Simulation summary

crystal, symmetry, method, remark, formation energy [eV per atom]
Cd₃Zn₃SSe₅, "Cm, No. 8", TM, doubtful: it includes the strain energy of another functional's geometry, -0.6
SiGe7N16, R-3, r2SCAN, doubtful, 0.0
Hf3NbS8, R-3m, PET-OMat-S (machine-learned potential), doubtful: it includes the strain energy of another functional's geometry, -1.4
Pb2ZrSnO6, P4/mmm, SevenNet-l3i5 (machine-learned potential), -, -1.9